{"formula": "bond scission HCOOH* → HCOO* + H* on Mo(110) bearing 1.1 coadsorbed toluene per nm²", "case": "periodic surface cell of 1.75 square nanometres", "xc": "rev-vdW-DF2", "remark": "this method missed its lab check on clean surfaces' barriers; any barrier to entering the layer is left out", "E_a,app (from the gas-phase reactant) [eV]": -1.15}
{"formula": "reaction Rh(EtCp)(chd)* → Rh(cyclo[CH2CHCHCHCHCH])(EtCp)* + H* on Rh(211) precovered with 7.9 O per nm²", "case": "1.78 nm² cell, chd: 1,3-cyclohexadiene", "xc": "optB88-vdW//rev-vdW-DF2", "remark": "the same calculation in rev-vdW-DF2 missed its lab check on clean surfaces' barriers; the layer rearranges into a higher form than its reference, and a lower one may exist", "E_a,app (from the gas-phase reactant) [eV]": -0.22, "ΔE_a,app (covered − clean), with gas-phase reference states [eV]": 2.71}
{"formula": "the reaction CH3OH* → CH2OH* + H* on Ru(0001) precovered with 1.3 cod per nm²", "case": "1.59 nm² cell, cod: 1,5-cyclooctadiene", "xc": "r2SCAN+rVV10//rev-vdW-DF2", "remark": "the same calculation in rev-vdW-DF2 missed its lab check on clean surfaces' barriers; any barrier to entering the layer is left out", "E_a,app (from the gas-phase reactant) [eV]": 0.04}
{"formula": "the reaction CH3CH(CH3)OH* → CH3CH(CH3)O* + H* on Ir(111) precovered with 2.9 CH2CHCH2 per nm²", "case": "1.03 nm² cell", "xc": "r2SCAN+rVV10//rev-vdW-DF2", "remark": "the same calculation in rev-vdW-DF2 missed its lab check on clean surfaces' barriers; any barrier to entering the layer is left out", "E_a,app (from the gas-phase reactant) [eV]": -0.17}